With r²SCAN, we obtain for an O atom (neighbours Ga at 1.83 Å (which has 4 O), Ga at 1.85 Å (4 O), Zn at 2.01 Å (3 O); 3.2 Å from the defect) at an O vacancy holding one H (charge +1; as H on metal; the missing O was bonded to 2 Ga and 1 Zn; nearest metals Ga at 1.6 Å, Ga at 2.0 Å, Zn at 2.5 Å, Zn at 3.1 Å and Zn at 3.3 Å) in amorphous Ga-Zn oxide (Ga:Zn = 1:1) (remark: not checked against measurements; a learned potential made the glass; without the cell's charged background, about 0.2 eV higher per unit of positive charge; with the core hole its sign may differ) an O 1s binding energy shift without final-state effects, relative to the O average in the defect-free film of 0.44 eV and an initial-state ΔBE(O 1s) vs. the same atom without the defect of 1.28 eV.
With r²SCAN, we obtain for an O atom (bonded to 2 In and 2 Zn; 2.88 Å from the defect) at interstitial H (charge -1; as H on metal; nearest metals Zn at 1.8 Å, In at 2.0 Å, Zn at 2.8 Å, Zn at 3.0 Å and In at 3.0 Å) in amorphous InZnO_x (In/Zn = 1/2) (remark: not checked against measurements; a learned potential made the glass; usually not the lowest form at this charge; without the cell's charged background, about 0.2 eV higher per unit of positive charge; with the core hole its sign may differ) an O 1s binding energy shift without final-state effects, relative to the O average in the defect-free film of 0.00 eV and an initial-state ΔBE(O 1s) vs. the same atom without the defect of -0.22 eV.
Calculations on an O atom (bonded to 3 Ga; 2.48 Å from the defect) at interstitial H (charge +1; as a hydroxyl; nearest metals Ga at 2.3 Å, Ga at 2.4 Å, In at 2.8 Å, Ga at 3.0 Å and Ga at 3.0 Å) in amorphous InGaO_x (In/Ga = 1/2) with r²SCAN (remark: not checked against measurements; a learned potential made the glass; without the cell's charged background, about 0.2 eV higher per unit of positive charge; with the core hole its sign may differ) yield an O 1s binding energy shift without final-state effects, relative to the O average in the defect-free film of -0.42 eV and an initial-state ΔBE(O 1s) vs. the same atom without the defect of 0.15 eV.
Calculations on an O atom (bonded to 2 In, 1 Ga and 1 Zn; 3.22 Å from the defect) at an O vacancy holding one H (charge +1; as H on metal; the missing O was bonded to 3 In and 1 Zn; nearest metals In at 2.1 Å, In at 2.2 Å, Zn at 2.6 Å, In at 2.7 Å and Zn at 2.9 Å) in amorphous In-Ga-Zn-O (In:Ga:Zn = 3:1:1) with r²SCAN (remark: not checked against measurements; a learned potential made the glass; without the cell's charged background, about 0.2 eV higher per unit of positive charge; with the core hole its sign may differ) yield an O 1s binding energy shift without final-state effects, relative to the O average in the defect-free film of 0.23 eV and an initial-state ΔBE(O 1s) vs. the same atom without the defect of 0.02 eV.
Calculations on an O atom (bonded to 3 In and 1 Ga; 3.35 Å from the defect) at interstitial H (charge -1; as a hydroxyl; nearest metals In at 2.1 Å, In at 2.4 Å, In at 2.4 Å, In at 2.7 Å and In at 2.8 Å) in amorphous InGaO_x (In/Ga = 2/1) with r²SCAN (remark: not checked against measurements; a learned potential made the glass; the structure isn't a minimum in HSE06; it may ionize in a larger cell; metals trap two of the electrons, and in HSE06 such forms are almost never as stable as charge +1; without the cell's charged background, about 0.2 eV higher per unit of positive charge; with the core hole its sign may differ) yield an O 1s binding energy shift without final-state effects, relative to the O average in the defect-free film of 0.45 eV and an initial-state ΔBE(O 1s) vs. the same atom without the defect of -0.09 eV.
Calculations on an O atom (bonded to 2 Ga and 1 Zn; 2.58 Å from the defect) at an O vacancy (charge +2; the missing O was bonded to 2 Ga and 1 Zn; nearest metals Ga at 1.8 Å, Zn at 2.4 Å, Ga at 2.5 Å, Ga at 3.2 Å and Ga at 3.5 Å) in amorphous GaZnO_x (Ga/Zn = 5/1) with r²SCAN (remark: not checked against measurements; a learned potential made the glass; without the cell's charged background, about 0.2 eV higher per unit of positive charge; with the core hole its sign may differ) yield an O 1s binding energy shift without final-state effects, relative to the O average in the defect-free film of 0.28 eV and an initial-state ΔBE(O 1s) vs. the same atom without the defect of 0.41 eV.
Calculations on an O atom (bonded to 2 In and 2 Zn; to 1 In and 3 Zn without the defect; 2.80 Å from the defect) at interstitial H (charge -1; as H on metal; nearest metals Zn at 1.7 Å, Zn at 1.7 Å, Zn at 2.6 Å, Zn at 2.7 Å and Zn at 3.0 Å) in amorphous In-Ga-Zn-O (In:Ga:Zn = 2:1:3) with r²SCAN (remark: not checked against measurements; a learned potential made the glass; usually not the lowest form at this charge; includes a lasting rearrangement of the glass; without the cell's charged background, about 0.2 eV higher per unit of positive charge; with the core hole its sign may differ) yield an O 1s binding energy shift without final-state effects, relative to the O average in the defect-free film of -0.81 eV and an initial-state ΔBE(O 1s) vs. the same atom without the defect of -0.05 eV.
Calculations on an O atom (bonded to 2 In and 1 Ga; 2.71 Å from the defect) at an O vacancy holding one H (charge +1; as H on metal; the missing O was bonded to 2 Ga and 1 Zn; nearest metals Ga at 1.8 Å, Ga at 1.9 Å, Zn at 2.2 Å, Ga at 2.9 Å and Zn at 3.4 Å) in amorphous In-Ga-Zn-O (In:Ga:Zn = 1:3:2) with r²SCAN (remark: not checked against measurements; a learned potential made the glass; without the cell's charged background, about 0.2 eV higher per unit of positive charge; with the core hole its sign may differ) yield an O 1s binding energy shift without final-state effects, relative to the O average in the defect-free film of -0.23 eV and an initial-state ΔBE(O 1s) vs. the same atom without the defect of 0.23 eV.